Computed values

Cu₅Rh₇ (No. 156) / BLYP (remark: doubtful: it includes the strain energy of another functional's geometry) / ΔE_f: 0.1 eV atom⁻¹